First-principles data

[DD-PBE0 on HSE06 geometries] monoclinic zirconium dioxide, N-Ta pair (N_O–Ta_Zr), charge +1, spin 1/2, on the O site with 3 Zr at a mean 2.09 Å, about C1 symmetry, nucleus: Zr with 6 O at 2.03 to 2.26 Å and 1 N at 2.25 Å, 2.25 Å from the atom with the most spin (remark: hardly checked against measurements for such a metal; this charge is never the stable one; the isotropic part lacks core polarization): anisotropic component (A∥ − A_iso)/2 of the ⁹¹Zr hyperfine tensor = 0.51 MHz